Simulation summary

| compound | space group | case | theory | remark | result |
|---|---|---|---|---|---|
| ZrSi<sub>2</sub> | Cmcm, No. 63 | Pt solute, chemical potentials bounded by the elemental phases or spontaneous vacancy formation, competing compounds not considered | PBEsol on r²SCAN geometries | the same calculation in r2SCAN missed its lab check; this route is in doubt | equilibrium activation energy of diffusion by Zr vacancies, from its most stable site (Zr-rich) 11.67 eV; equilibrium activation energy of diffusion by Zr vacancies, from its most stable site (Si-rich) 5.97 eV |
| ZrC | Fm-3m, No. 225 | Ag solute, chemical potentials bounded by the elemental phases or spontaneous vacancy formation, competing compounds not considered | PBEsol on r²SCAN geometries | the same calculation in r2SCAN missed its lab check; this route is in doubt | equilibrium activation energy of diffusion by Zr vacancies, from its most stable site (Zr-rich) 11.59 eV; equilibrium activation energy of diffusion by Zr vacancies, from its most stable site (C-rich) 8.69 eV |
| ZrB2 | P6/mmm | dissolved Ir, rich limits set by the pure elements or spontaneous vacancies, ignoring other compounds | optB86b-vdW on r²SCAN geometries | the same calculation in r2SCAN missed its lab check; may not be converged with the cell's size; this route is in doubt | equilibrium activation energy of diffusion by Zr vacancies, from its most stable site (Zr-rich) 11.89 eV; equilibrium activation energy of diffusion by Zr vacancies, from its most stable site (B-rich) 6.30 eV |
| ZrN | Fm-3m, No. 225 | K solute, chemical potentials bounded by the elemental phases or spontaneous vacancy formation, competing compounds not considered | r²SCAN | this method missed its lab check | equilibrium activation energy of diffusion by Zr vacancies, from its most stable site (Zr-rich) 6.32 eV; equilibrium activation energy of diffusion by Zr vacancies, from its most stable site (N-rich) 4.11 eV |